DFT results

hydroxylated α-cristobalite SiO2(101) (single silanols, 4.9 OH/nm²), band of the skeletal bend at CH bonded to two C and Ru (mixed with the antisymmetric Ru-C stretch of CH bonded to two C and Ru; the lower in wavenumber of 2 such; 2 modes per cell) at the reacting site before the step O-Ru(C5H5)* + H2O → O-Ru(OH)* + CpH (earlier: RuCp2 binds at O-H and loses Cp as CpH), cell covering 1.6 square nanometres by PBEsol (remark: not checked against measurements) → integrated IR absorption intensity per cell, polarised along the surface normal 4.0 km/mol
β-Si3N4(0001) surface terminated with 6.0 NH2 and 6.0 NH per nm², band of the rock of CH3 bonded to O (4 modes per cell) at the reacting site after the step N-H* + Si(nPr)(OMe)3 → N-Si(nPr)(OMe)2* + MeOH, cell covering 1.5 square nanometres by rev-vdW-DF2 (remark: not checked against measurements; the product may have lower forms) → integrated IR absorption intensity per cell, polarised along the surface normal 8.1 km/mol